COH adsorbate on the Si termination of HfSi(210) (axis convention b < c < a)
functional: rev-vdW-DF2
shortest interfacial C–Si bond, adsorbate C to surface Si: 1.88 Å
shortest interfacial C–Hf bond, adsorbate C to surface Hf: 2.13 Å
shortest interfacial O–Hf bond, adsorbate O to surface Hf: 2.43 Å
C–O bond length in the adsorbate: 1.41 Å
O–H bond length in the adsorbate: 0.98 Å